Calculations on tetragonal AgCu₄ (No. 87) with DFT (PBEsol) yield a ΔH_f of 0.07 eV atom⁻¹.
Calculations on orthorhombic In₃AsN₂ (No. 36) with DFT (r2SCAN) yield a ΔH_f of -0.11 eV atom⁻¹.
With hybrid DFT (HSE06), we obtain for trigonal ZrTi₃C₂S₂ (No. 156) a ΔH_f of -1.43 eV atom⁻¹.
Calculations on tetragonal MoPt₂ (No. 139) with TPSS (remark: doubtful: it includes the strain energy of another functional's geometry) yield a ΔH_f of -0.21 eV atom⁻¹.
Calculations on orthorhombic CsMgCuSe₂ (No. 67) with r2SCAN+SOC yield a ΔH_f of -1.12 eV atom⁻¹.
Calculations on orthorhombic Au₃In₄ (No. 65) with DFT (r2SCAN) yield a ΔH_f of -0.20 eV atom⁻¹.
With hybrid DFT (HSE06), we obtain for orthorhombic TiAl₂Si (No. 63) a ΔH_f of -0.30 eV atom⁻¹.
Calculations on Y2CoPdC (P4/mmm) with rSCAN yield a ΔH_f of -0.60 eV atom⁻¹.